wurtzite AlN alloyed with Ca and Ge at 25% and 25% of the cation sites, respectively, stress-free, one quasi-random Al24Ca12Ge12N48 cell / r2SCAN+rVV10 / stiffened longitudinal acoustic velocity along c 8.40 km s⁻¹
wurtzite AlN with Mg on 16.7% of the cation sites and Zr on 16.7% of the cation sites, stress-free, one quasi-random Al32Mg8Zr8N48 cell / HSE06 / stiffened longitudinal acoustic velocity along c 8.68 km s⁻¹
wurtzite Al0.67Sc0.33N with Mg on 6.25% of the cation sites and compensating vacancies on 2.08% of the N sites, stress-free, one quasi-random Al29Sc16Mg3N47 cell / GGA-PBEsol / stiffened longitudinal acoustic velocity along c 8.17 km s⁻¹
wurtzite GaN containing 8.33 at.% lutetium relative to total cations, (0001) film at -1% biaxial strain, one quasi-random Ga44Lu4N48 cell / r2SCAN+rVV10 (remark: not checked against measurements) / stiffened longitudinal acoustic velocity along c 7.45 km s⁻¹
wurtzite Ga$_{0.75}$Sc$_{0.25}$N containing 16.7 at.% boron relative to total cations, stress-free, one quasi-random Ga28Sc12B8N48 cell / LDA (remark: not checked against measurements) / stiffened longitudinal acoustic velocity along c 7.49 km s⁻¹
wurtzite Al0.75Sc0.25N with P on 4.17% of the anion sites, stress-free, one quasi-random Al36Sc12P2N46 cell / LDA / stiffened longitudinal acoustic velocity along c 9.24 km s⁻¹
wurtzite GaN alloyed with Zn and Hf at 16.7% and 16.7% of the cation sites, respectively, (0001) film at -2% biaxial strain, one quasi-random Ga32Zn8Hf8N48 cell / r²SCAN (remark: not checked against measurements) / stiffened longitudinal acoustic velocity along c 6.80 km s⁻¹
wurtzite AlN alloyed with Ca and Ti at 4.17% and 4.17% of the cation sites, respectively, stress-free, one quasi-random Al44Ca2Ti2N48 cell / HSE06 / stiffened longitudinal acoustic velocity along c 10.49 km s⁻¹
wurtzite AlN alloyed with Li and Ti at 8.33% and 16.7% of the cation sites, respectively, stress-free, one quasi-random Al36Ti8Li4N48 cell / LDA / stiffened longitudinal acoustic velocity along c 9.11 km s⁻¹
wurtzite ZnO with Li on 25% of the cation sites and In on 25% of the cation sites, stress-free, one quasi-random Zn24Li12In12O48 cell / GGA-PBEsol (remark: not checked against measurements; the gap is narrow, which makes responses unsure) / stiffened longitudinal acoustic velocity along c 4.85 km s⁻¹
wurtzite-phase AlN in which 4.17% of the anions are replaced by carbon and 4.17% by oxygen, stress-free, Al48C2N44O2 cell / HSE06 / stiffened longitudinal acoustic velocity along c 10.97 km s⁻¹
wurtzite AlN alloyed with Li and Hf at 8.33% and 16.7% of the cation sites, respectively, stress-free, one quasi-random Al36Hf8Li4N48 cell / GGA-PBEsol / stiffened longitudinal acoustic velocity along c 7.44 km s⁻¹
Hf,C-codoped wurtzite Al$_{0.67}$Sc$_{0.33}$N with 2.08% of the cation sites occupied by Hf and 2.08% of the anion sites by C, stress-free, one quasi-random Al31Sc16HfCN47 cell / HSE06 / stiffened longitudinal acoustic velocity along c 8.49 km s⁻¹
wurtzite GaN with Ge on 18.8% of the cation sites and compensating vacancies on 6.25% of the cation sites, stress-free, one quasi-random Ga36Ge9N48 cell / GGA-PBEsol (remark: not checked against measurements) / stiffened longitudinal acoustic velocity along c 7.61 km s⁻¹
wurtzite AlN doped with 16.7% Y on the cation sites, with the dopants aligned in continuous columns along the c axis, stress-free, Al40Y8N48 cell / LDA / stiffened longitudinal acoustic velocity along c 9.49 km s⁻¹
wurtzite GaN with In on 33.3% of the cation sites, (0001) film at +2% biaxial strain, one quasi-random Ga32In16N48 cell / r2SCAN+rVV10 (remark: not checked against measurements) / stiffened longitudinal acoustic velocity along c 6.93 km s⁻¹